Calculated properties

optB88-vdW//rev-vdW-DF2 run on ZnCl2 adsorbed on Rh(111) with an Zn precoverage of 11.9 nm⁻², periodic surface cell of 1.01 square nanometres (remark: the same calculation in rev-vdW-DF2 missed its lab check on clean surfaces; the surface itself rearranges; an adsorbed state may be short-lived) finished: ΔE_ads (negative for stable adsorption) = -2.95 eV
r2SCAN+rVV10//rev-vdW-DF2 run on Si-terminated tetragonal MoSi2(112) with adsorbed cyclo[CH(SiI3)CHCHCHCH] (remark: the same calculation in rev-vdW-DF2 missed its lab check) finished: ΔE_ads (negative for stable adsorption) = -2.24 eV, formation energy relative to HI(g), SiH4(g), CH4(g) and H2(g) = 2.25 eV
rev-vdW-DF2//r2SCAN+rVV10 run on AlMe2Cl adsorbed on AlN(0001), with OH on three in four of the top Al atoms and H2O on the rest, coverage 1.00 per nm², intact (remark: not checked against measurements; the slab has an unscreened polarization field; counts from the monomer, though the vapour can be largely dimers; the surface is metastable, as it has a lower form) finished: binding energy to the surface (negative if bound) = -1.58 eV
rev-vdW-DF2 run on surface-bound Br atom on Al-terminated Al3Ta(110) (remark: this method missed its lab check) finished: ΔE_ads (negative for stable adsorption) = -3.42 eV, energy of formation from HBr(g) and H2(g) = -1.73 eV
r2SCAN+rVV10 run on imidazole adsorbed on bare W(110), non-dissociative adsorption, θ = 0.88 nm⁻² (remark: this method missed its lab check) finished: binding energy to the surface (negative if bound) = -2.84 eV
r2SCAN+rVV10 run on ZnMe2 adsorbed on bare NiAl(110), non-dissociative adsorption, θ = 1.08 nm⁻² (remark: this method missed its lab check; at best metastable, as a reacted form is lower in r2SCAN+rVV10) finished: binding energy to the surface (negative if bound) = -0.52 eV
r2SCAN+rVV10 run on Ni(acac)2 adsorbed on bare Cu(111), non-dissociative adsorption, θ = 0.67 nm⁻² (remark: this method missed its lab check) finished: binding energy to the surface (negative if bound) = -1.89 eV
r2SCAN+rVV10//rev-vdW-DF2 run on TiBr3 adsorbed on N/Ti-terminated TiN(100) (remark: the same calculation in rev-vdW-DF2 missed its lab check) finished: ΔE_ads (negative for stable adsorption) = -3.65 eV, energy of formation from Ti(s), HBr(g) and H2(g) = -6.79 eV
HSE06-D3//r2SCAN+rVV10 run on La(iPrCp)3 adsorbed on α-cristobalite SiO2(101) with 4.9 single silanols per nm², non-dissociative adsorption, θ = 0.61 nm⁻² (remark: the same calculation in r2SCAN+rVV10 missed its lab check) finished: binding energy to the surface (negative if bound) = -1.64 eV
r2SCAN+rVV10 run on MeNH2 adsorbed on Ru(0001), with a quarter layer of O in hcp hollows (2×2), coverage 0.99 per nm², intact (remark: not checked against measurements) finished: binding energy to the surface (negative if bound) = -1.78 eV
RPBE-D3//r2SCAN+rVV10 run on adsorption system of SiH4 on hydroxylated Al2O3(0001) (α phase), 15.3 bridging OH nm^-2, non-dissociative adsorption, θ = 0.73 nm⁻² (remark: not checked against measurements) finished: binding energy to the surface (negative if bound) = -0.33 eV
rev-vdW-DF2//r2SCAN+rVV10 run on TaF5 adsorption on OH- and H-covered Si(100)-2×1, one OH and one H per dimer, all OH on the same side of the row, non-dissociative adsorption, θ = 0.85 nm⁻² (remark: not checked against measurements; counts from the monomer, though the vapour can be largely dimers) finished: binding energy to the surface (negative if bound) = -1.34 eV
HSE06-D3//r2SCAN+rVV10 run on F/Ge(100)-p(2×2) (bare surface, buckled dimers), coverage of 0.78 × 10¹⁴ cm⁻² (remark: the same calculation in r2SCAN+rVV10 missed its lab check) finished: binding energy to the surface (negative if bound) = -4.30 eV, adsorption energy referenced to half a gas-phase F2 molecule = -3.52 eV
vdW-DF2 run on ZnEt2 adsorbed on bare β-Mo2N(001), coverage 0.69 per nm², intact (remark: the same calculation in r2SCAN+rVV10 missed its lab check; the surface is metastable, as it has a lower form; at best metastable, as a reacted form is lower in r2SCAN+rVV10) finished: binding energy to the surface (negative if bound) = -1.19 eV
r2SCAN+rVV10//rev-vdW-DF2 run on HCl(ads) on TiSi2(021) (C49 structure, Si termination, a < c < b) (remark: the same calculation in rev-vdW-DF2 missed its lab check) finished: ΔE_ads (negative for stable adsorption) = -0.24 eV
optB88-vdW//rev-vdW-DF2 run on CH3CH(CH3)NH2* on Si-terminated CoSi2(111) (remark: the same calculation in rev-vdW-DF2 missed its lab check) finished: ΔE_ads (negative for stable adsorption) = -1.26 eV, ΔEf (vs. CH4(g), NH3(g), H2(g)) = 0.82 eV
rev-vdW-DF2 run on HBr* on Si-terminated NbSi2(10-12) (remark: this method missed its lab check) finished: ΔE_ads (negative for stable adsorption) = -0.26 eV
rev-vdW-DF2//r2SCAN+rVV10 run on N2 adsorbed on the fluorinated wurtzite ZnO(10-10) surface with a surface F density of 11.9 nm⁻², non-dissociative adsorption, θ = 0.75 nm⁻² (remark: not checked against measurements; the surface is metastable, as it has a lower form) finished: binding energy to the surface (negative if bound) = -0.12 eV
RPBE//rev-vdW-DF2 run on NO adsorbed on the Al/Ir termination of IrAl(110) (remark: the same calculation in rev-vdW-DF2 missed its lab check) finished: ΔE_ads (negative for stable adsorption) = -1.58 eV, ΔEf (vs. NH3(g), H2O(g), H2(g)) = 2.52 eV
optB88-vdW//rev-vdW-DF2 run on CH3CHCH2* on Si-terminated TaSi2(10-12) (remark: the same calculation in rev-vdW-DF2 missed its lab check) finished: ΔE_ads (negative for stable adsorption) = -0.99 eV, energy of formation from CH4(g) and H2(g) = 1.81 eV
rev-vdW-DF2 run on SiCl3OH adsorbate on Ru/Si-terminated RuSi(110) in the CsCl structure (remark: this method missed its lab check) finished: ΔE_ads (negative for stable adsorption) = -0.57 eV, formation energy relative to H2O(g), SiH4(g), HCl(g) and H2(g) = -3.85 eV
r2SCAN+rVV10 run on atomic H/Nb(110), clean surface, coverage of 0.81 × 10¹⁴ cm⁻² (remark: this method missed its lab check) finished: binding energy to the surface (negative if bound) = -3.38 eV, adsorption energy referenced to half a gas-phase H2 molecule = -1.04 eV
HSE06-D3//r2SCAN+rVV10 run on clean InP(110) with adsorbed ZrCl4, non-dissociative adsorption, θ = 0.68 nm⁻² (remark: the same calculation in r2SCAN+rVV10 missed its lab check) finished: binding energy to the surface (negative if bound) = -1.81 eV
RPBE-D3//r2SCAN+rVV10 run on Hf(OEt)4 adsorbed on bare Cu2O(111), coverage 0.81 per nm², intact (remark: not checked against measurements; counts from the monomer, though the vapour can be largely dimers) finished: binding energy to the surface (negative if bound) = -3.50 eV
r2SCAN+rVV10//rev-vdW-DF2 run on H2/Ir(111) with 1.2 EtCp nm⁻² preadsorbed, periodic surface cell of 1.61 square nanometres (remark: the same calculation in rev-vdW-DF2 missed its lab check on clean surfaces) finished: ΔE_ads (negative for stable adsorption) = -0.09 eV
r2SCAN+rVV10 run on tricarbonyl(1,3-cyclohexadiene)ruthenium adsorbed on diamond(100)-(2×1), with one H on each dimer atom, non-dissociative adsorption, θ = 0.99 nm⁻² (remark: not checked against measurements) finished: binding energy to the surface (negative if bound) = -0.55 eV
rev-vdW-DF2//r2SCAN+rVV10 run on AlMe2Cl adsorbed on fluorinated monoclinic ZrO2(-111), with 18.0 F per nm², non-dissociative adsorption, θ = 0.75 nm⁻² (remark: not checked against measurements; counts from the monomer, though the vapour can be largely dimers; the surface is metastable, as it has a lower form; at best metastable, as a reacted form is lower in r2SCAN+rVV10; a bond of the surface opens) finished: binding energy to the surface (negative if bound) = -1.19 eV
RPBE-D3//r2SCAN+rVV10 run on tricarbonyl(1,3-cyclohexadiene)ruthenium adsorbed on amorphous Si2N2O with 1.7 NH2, 3.4 OH and 3.4 NH per nm², non-dissociative adsorption, θ = 0.85 nm⁻² (remark: not checked against measurements; one small patch, and a learned potential made the glass; the surface is metastable, as it has a lower form) finished: binding energy to the surface (negative if bound) = -0.81 eV
r2SCAN+rVV10//rev-vdW-DF2 run on atomic I adsorbed on Si-terminated Mo3Si(110) precovered with 8.9 Si per nm², periodic surface cell of 1.35 square nanometres (remark: the same calculation in rev-vdW-DF2 missed its lab check on clean surfaces) finished: ΔE_ads (negative for stable adsorption) = -2.60 eV, ΔΔE_ads vs. clean surface (positive = weaker binding) = -0.05 eV
optB88-vdW//rev-vdW-DF2 run on CO adsorbed on Al-terminated RuAl(100) precovered with 5.6 C per nm², 1.07 nm² cell (remark: the same calculation in rev-vdW-DF2 missed its lab check on clean surfaces; the surface itself rearranges) finished: ΔE_ads (negative for stable adsorption) = -1.08 eV, ΔΔE_ads vs. clean surface (positive = weaker binding) = -0.21 eV
optB88-vdW//rev-vdW-DF2 run on CH3I* on the Si-terminated RhSi(011) surface (MnP structure type, axes b < a < c) (remark: the same calculation in rev-vdW-DF2 missed its lab check) finished: ΔE_ads (negative for stable adsorption) = -0.71 eV, ΔEf (vs. CH4(g), HI(g), H2(g)) = -0.08 eV
rev-vdW-DF2//r2SCAN+rVV10 run on ZnEt2 adsorbed on hydroxylated β-Ga2O3(010), with 5.8 terminal OH and 5.8 bridging OH per nm², non-dissociative adsorption, θ = 0.73 nm⁻² (remark: not checked against measurements) finished: binding energy to the surface (negative if bound) = -0.71 eV